DFT results

1. a-Si:H with 10 at.% H (H12Si108 model), reaction Si-Si + HCl → Si-Cl + H-Si of one molecule with one Si-Si bond, representative site, bond length 2.41 Å, first shell of attacked Si: 4 Si, first shell of leaving Si: 4 Si at 90°, 107°, 118° to the bond: PBE0-D3(BJ) on r2SCAN+rVV10 geometries (remark: barely checked against measurements; a learned potential made the glass; other bonds change too; some cells of the glass have a lower form; probably about 0.2 eV too low, to judge by coupled cluster on molecules; the highest of 2 saddles) reaction barrier measured from the free molecule and the empty glass 0.49 eV
2. amorphous SiOₓ with x = 1.75 (modelled as Si40O70), reaction Si-Si + HCl → Si-Cl + H-Si of one molecule with one Si-Si bond, mean over 3 typical bonds: r2SCAN+rVV10 (remark: barely checked against measurements; the glass is a bond-switching model; probably about 0.2 eV too low, to judge by coupled cluster on molecules; many such bonds gave no path) reaction barrier measured from the free molecule and the empty glass 1.46 eV, energy barrier relative to the most stable pre-reaction complex at the bond 1.73 eV
3. amorphous GeSe, reaction Ge-Se + H2O → Ge-OH + H-Se of one molecule with one Ge-Se bond, at one 2.4 Å bond picked for a low product, with the attacked Ge bonded to 4 Se, and the leaving Se to 2 Ge at an angle of 94° to the bond: r2SCAN on r2SCAN+rVV10 geometries (remark: barely checked against measurements; a learned potential made the glass; probably about 0.2 eV too low, to judge by coupled cluster on molecules; a higher saddle may lie on the way) reaction barrier measured from the free molecule and the empty glass 0.98 eV, energy barrier relative to the most stable pre-reaction complex at the bond 0.94 eV
4. a-Nb2O5, reaction Nb-O + H2S → Nb-SH + H-O of one molecule with one Nb-O bond, scissile bond of 1.83 Å chosen to give a low-energy product, attacked Nb center 5-fold coordinated by O, departing O 2-fold by Nb with a bond angle of 109°: PBE0-D3(BJ) on r2SCAN+rVV10 geometries (remark: barely checked against measurements; a learned potential made the glass; probably about 0.2 eV too low, to judge by coupled cluster on molecules; the search is unsure in glasses with a metal; the attacked bond doesn't fully break) reaction barrier measured from the free molecule and the empty glass 0.21 eV, energy barrier relative to the most stable pre-reaction complex at the bond 0.48 eV
5. SiOCN (amorphous, 11 at% H, model formula Si40O40N18C10H14), reaction Si-O + HCl → Si-Cl + H-O of one molecule with one Si-O bond, single site chosen for a low-energy transition state: bond length 1.62 Å, Si under attack with 3 O and 1 N neighbors, departing O with 2 Si neighbors and a bond angle of 111°: r2SCAN+rVV10 (remark: barely checked against measurements; the glass is a bond-switching model; probably about 0.2 eV too low, to judge by coupled cluster on molecules; the attacked bond doesn't fully break) reaction barrier measured from the free molecule and the empty glass 0.51 eV, energy barrier relative to the most stable pre-reaction complex at the bond 0.94 eV
6. a-Ta3N5, reaction Ta-N + NH3 → Ta-NH2 + H-N of one molecule with one Ta-N bond, attack on the Ta of an TaN5 unit at one 1.97 Å bond chosen for a low saddle point, leaving N shared by 3 Ta at 100° and 135° to that bond: PBE0-D3(BJ) on r2SCAN+rVV10 geometries (remark: barely checked against measurements; a learned potential made the glass; other bonds change too; probably about 0.2 eV too low, to judge by coupled cluster on molecules; the search is unsure in glasses with a metal; the attacked bond doesn't fully break) reaction barrier measured from the free molecule and the empty glass 0.17 eV
7. a-WO3, reaction W-O + HBr → W-Br + H-O of one molecule with one W-O bond, minimum from a search over such bonds: PBE0-D3(BJ) on r2SCAN+rVV10 geometries (remark: barely checked against measurements; a learned potential made the glass; its cells are open ones, with large voids; probably about 0.2 eV too low, to judge by coupled cluster on molecules; the search is unsure in glasses with a metal; the molecule may have easier ways to react; the attacked bond doesn't fully break) reaction barrier measured from the free molecule and the empty glass -0.05 eV
8. FSG dielectric (SiOF) with [F] = 7 at.% (Si36F8O68), reaction Si-O + HBr → Si-Br + H-O of one molecule with one Si-O bond, attack on Si bonded to 4 O, cleaving one typical 1.62 Å bond to O that bridges 2 Si at 150°: r2SCAN on r2SCAN+rVV10 geometries (remark: barely checked against measurements; the glass is a bond-switching model; probably about 0.2 eV too low, to judge by coupled cluster on molecules) reaction barrier measured from the free molecule and the empty glass 1.92 eV, energy barrier relative to the most stable pre-reaction complex at the bond 1.73 eV
9. low-density amorphous SiO2 network, reaction Si-O + HCl → Si-Cl + H-O of one molecule with one Si-O bond, minimum from a search over such bonds: r2SCAN on r2SCAN+rVV10 geometries (remark: barely checked against measurements; the glass is a bond-switching model; probably about 0.2 eV too low, to judge by coupled cluster on molecules; the attacked bond doesn't fully break) reaction barrier measured from the free molecule and the empty glass 0.80 eV